| Crystal | Space group | Case | Method | Phonon thermal conductivity (κ_ph) [W/m-K] | Isotopically pure lattice thermal conductivity [W/m-K] | Lattice thermal conductivity of a polycrystal with 100 nm grains [W/m-K] | Phonon thermal diffusivity [mm²/s] | C_V per unit volume [MJ/(m³ K)] | Heat-capacity-weighted phonon–phonon linewidth in per cent of frequency |
|---|---|---|---|---|---|---|---|---|---|
| Sr2SeS | R-3m | at 600 K | r2SCAN+rVV10 | 3.9 | 3.9 | 3.0 | 2.7 | 1.42 | 2.4 |